free-standing (-111) slab of monoclinic (P21/c) HfO<sub>2</sub> with 6 cation layers, clean film with 2 Gd on the Hf sublattice and 1 O vacancy per cell (A = 44 Å²), Gd in the second-outermost cation layer; r2SCAN on r2SCAN+rVV10 geometries (remark: not checked against measurements); solution energy (taking up bixbyite Gd2O3 and giving off monoclinic HfO2): 0.496 eV per Gd; change on doping in the vacuum-level step (face near the dopants minus far face): -0.02 eV
free-standing Hf<sub>0.5</sub>Zr<sub>0.5</sub>O<sub>2</sub> slab (parent phase: tetragonal P42/nmc, orientation: (101), cation layers: 6), indexed on a 3.6 × 3.6 × 5.2 Å cell, Hf and Zr in alternate planes, bare, doped with 2 Gd for Hf and 1 O vacancy per 45 Å² cell, dopants in the outermost cation layer; LDA on r2SCAN+rVV10 geometries (remark: not checked against measurements; the doped film is only metastable); solution energy (taking up bixbyite Gd2O3 and giving off monoclinic HfO2): -0.950 eV per Gd; change on doping in the vacuum-level step (face near the dopants minus far face): -0.17 eV